Computed values

Crystal, Symmetry, System, Method, Remark, Result, expt.
hcp cobalt, #194, -1% [1-100] uniaxial strain, r²SCAN, doubtful, mean Fermi speed 3.635 10⁵ m/s, -
D022 TaNi3, #139, -, PET-OMat-S (machine-learned potential), without LO-TO splitting, highest Γ-point phonon frequency 242 1/cm, -
Rb2PdCl2FBr, #38, -, evGW@r²SCAN, -, theoretical energy band gap 5.46 eV, -
RhPt5, #12, +1.2% [100] uniaxial strain, HSEsol, -, density of states N(E) averaged over approximately EF ± 0.2 eV 1.278 states/eV per atom; strain energy per atom 1.364 meV per atom; uniaxial stress (tension positive) 1.729 GPa, -
In4BAs3Sb2, #160, -, WC, -, density of states N(E) averaged over approximately EF ± 0.2 eV 0.079 states/eV per atom, -
BeCd3S2Se2, R3m, +1% biaxial strain in the (10-10) plane, HSE06, -, theoretical minimum vertical band gap 1.713 eV, -
Cd5STe4, #119, -, r²SCAN, -, atomic volume 33.1 Å³ per atom, -
Mg5ZnS2Te4, #156, -, TASK, -, theoretical energy band gap 3.42 eV, -
CaF2, Fm-3m, +1.5% uniaxial strain along [110], CAM-B3LYP, -, theoretical energy band gap 12.55 eV, unstrained CaF2 (Fm-3m): band gap 12.0 eV (approximate value)
V2Al, #69, -, r²SCAN+SOC, -, atomic volume 13.8 Å³ per atom, -
LaPt4Zn, #65, -, r²SCAN, -, density of states N(E) averaged over approximately EF ± 0.2 eV 0.390 states/eV per atom, -
MgGeO3, P21/m, "+3.6% biaxial strain in the (001) plane, other dimensions held", rVV10, -, strain energy per atom 25.48 meV per atom; half-trace of the in-plane stress tensor (compression negative) 8.434 GPa, -
Zn5SeTe4, #160, -, PET-OMat-S (machine-learned potential), -, "lowest optical-branch frequency at the BZ center (negative for an imaginary mode) 28.03 1/cm; κl,avg (300 K) 7.505 W m-1 K-1; in-plane (⊥ c) lattice thermal conductivity at 300 K 7.914 W m-1 K-1; average lattice thermal conductivity of the isotopically pure crystal at 300 K 7.700 W m-1 K-1", -
CaAl3, #225, -, r²SCAN, -, formation enthalpy 0.04 eV atom⁻¹, -
Mo2ZrCN2, #156, using the Hf2ZrCN2 cell parameters, PBEsol, -, density of states N(E) averaged over approximately EF ± 0.2 eV 0.637 states/eV per atom, -
SnPtS4, #164, -, SevenNet-0+D3(BJ) (machine-learned potential), without LO-TO splitting, highest Γ-point phonon frequency 303 1/cm, -
Mg2SeTe, #123, +3.38% [100]/[001] shear strain, MS2, -, strain energy per atom 3.081 meV per atom; τ 1.254 GPa, -
Cs3KAu4, #221, -, HSE06, -, theoretical minimum vertical band gap 2.106 eV, -
SrPt4Ag, #216, -, PET-MAD-S 1.6 (machine-learned potential), without LO-TO splitting, highest Γ-point phonon frequency 225 1/cm, -
MgGa2SiSb4, #121, -, r²SCAN+D3(BJ)-ATM, -, atomic volume 29.2 Å³ per atom, -
ZnAlAsS, #160, +1% (10-10) biaxial strain, HSEsol, -, theoretical energy band gap 2.00 eV, -
TiRh3, #221, -1.5% [001] uniaxial strain, PET-OMAD-S (machine-learned potential), without LO-TO splitting, highest Γ-point phonon frequency 228 1/cm, -
LaNbSi3, P63/mmc, -, PET-OMAD-S (machine-learned potential), -, G_Hill 67.46 GPa; E_VRH 170.2 GPa; C11 231.2 GPa; C12 90.71 GPa; C13 56.13 GPa; C33 209.6 GPa, -
LiInC, #216, -, PBEsol, -, Poisson's ratio (Voigt–Reuss–Hill average) 0.188; longitudinal wave velocity of the polycrystalline aggregate 5.976 km s⁻¹; transverse elastic wave velocity in the polycrystal 3.704 km s⁻¹; θD^el 519.7 K, -